Calculated properties

* IrSnSe4 in C2/m: r2SCAN+D3(BJ) D(E) averaged from about 0.4 eV below to about 0.4 eV above EF 0.578 states/eV per atom
* LaNiGe (11-20) in P6_3/mmc, 6.2 Å thin film: r2SCAN+rVV10 γ_surf 1.55 J/m2
* Sc2Pd2Pb in P4/mbm: HSEsol+SOC theoretical band gap 0.00 eV
* YAg4Al8 in C2/m, neutral missing aluminum atom (12-fold site), 26-atom simulation cell, with respect to the elemental phases: LDA (remark: doubtful: it includes the strain energy of another functional's geometry) formation energy E_f 0.40 eV
* AgInSe2O8 in C2/m, neutral missing oxygen atom (site 3 of 3), 36-atom simulation cell, with respect to the elemental phases: BEEF-vdW (remark: doubtful: it includes the strain energy of another functional's geometry) formation energy E_f 0.96 eV
* Mg3Ag2Ga9 (100) in C2/m, 12.0 Å thin film: N12 (remark: doubtful: it includes the strain energy of another functional's geometry) γ_surf 0.87 J/m2
* TaW6 in I4/mmm, (100) surface, 7.9 Å film: r2SCAN theoretical band gap 0.00 eV
* CaLaS2 in P4/mmm: SevenNet-l3i5 (machine-learned potential) wavenumber of the lowest-lying optical phonon at the Brillouin zone centre (negative if imaginary) 89.96 cm-1